Computed values

crystal; space group; theory; volume [Å^3/atom]
La6ZnGaIn4; I4/mmm; BEEF-vdW; 30.0
In2AlP2As; P-3m1; GGA-PBEsol; 19.6
Mg2CaI6; C2/m; PET-OMat-S+D3(BJ) (machine-learned potential); 35.7
Cs2ZrBr5I; I4mm; r²SCAN; 38.7